First-principles data

## MnRuIrGe in F-43m, (1 1 0)-oriented surface, 6.3 Å slab
r2SCAN results
mean nearest-neighbour (NN) spacing: 2.539 angstrom
z_max − z_min of the slab's atomic positions: 4.584 angstrom
smallest interatomic separation: 2.443 angstrom

## Bi₂Si₂O₇ in C2/m, In_Si, site fraction 1/6
SCAN results
theoretical largest spacing between adjacent energy levels near the Fermi level: 2.462 eV
theoretical energy gap between occupied and unoccupied states: 0.000 eV

## Mg₆YSc₃Co₄ in Cm
r2SCAN results
crystallographic density D_x: 3.650 g/cm3
mean nearest-neighbour (NN) spacing: 2.646 angstrom
lattice parameter a: 7.195 angstrom
unit-cell parameter b: 7.240 angstrom
cell length c: 10.73 angstrom
lattice angle β of the conventional cell: 99.69 °

## K₄Ta₃BiO₁₂ in Im-3m
MACE-MPA-0 (machine-learned potential) results
arithmetic mean of the Voigt and Reuss shear moduli: 98.73 GPa
Young's modulus (Voigt–Reuss–Hill average): 242.7 GPa
second-order elastic constant C11: 330.5 GPa
second-order elastic constant C12: 58.94 GPa
second-order elastic constant C44: 79.59 GPa
Voigt-Reuss-Hill Poisson ratio ν_VRH: 0.229

## Na₆CdGe₂ in C2/m, neutral V_Ge, 36-atom simulation cell
r2SCAN results
DOS near E_F (about ±0.4 eV): 0.236 states/eV per atom

## Cr₂TaNbC₄ in R-3m
PBEsol results
transverse sound velocity v_t of the polycrystalline aggregate: 4.486 km s⁻¹
θ_D from the mean sound velocity: 693.3 K

## MnCo₃Ga₄ in P4/mmm, Ir_Co (8-fold site), site fraction 1/12
r2SCAN results
remark: doubtful: the cells may be in different spin or electronic states, so their differences needn't come from the stated change
substitution energy E_sub: 0.0 eV

## Co₄PdNi in P3m1, (11-20)-oriented surface, 7.6 Å slab
HSE06 results
remark: doubtful: the run may have ended in a false, metastable or unconverged electronic or spin state
net magnetization: 1.5 Bohr magnetons per atom

## CaAg₂GaS₄ in I-42m
PBEsol results
E_f: -0.8 eV per atom

## CrRh₃ in P6₃/mmc, (0001)-oriented surface, 8.4 Å slab
r2SCAN results
remark: doubtful
DOS near E_F (about ±0.2 eV): 1.284 states/eV per atom
near-E_F spin polarization: 14.62 %
largest single-site spin moment (m_max): 3.461 Bohr magnetons

## Pd₄Au₃ in Immm, (0 1 0)-oriented surface, 7.9 Å slab
EAM (force field) results
E_surf: 1.4 J/m^2

## MgTi₄Rh₅ in P4/mmm, (1 1 0)-oriented surface, 8.8 Å slab
r²SCAN+SOC results
DOS near E_F (about ±0.2 eV): 0.512 states/eV per atom

## MgPd6Ag5 in C2/m, neutral Pd vacancy (next to 6 Ag, 2 Mg and 4 Pd), 36-atom cell, from the pure elements
rev-vdW-DF2 results
remark: doubtful: it includes the strain energy of another functional's geometry
formation enthalpy: 1.1 eV

## LaIrRhO₆ in P312
r2SCAN results
remark: not the ground state
net magnetization: 0.3 Bohr magnetons per atom

## B20 PtAl in P2₁3, Mg_Al, 6.25% Mg doping
HSE06 results
DOS near E_F (about ±0.4 eV): 0.239 states/eV per atom

## ScZn3AlO6 in R3m, neutral Al-on-Zn antisite (site 2 of 3), 33-atom cell
HSE06 results
remark: doubtful: the k-mesh, or the interpolation on it, may be too coarse
theoretical largest spacing between adjacent energy levels near the Fermi level: 3.345 eV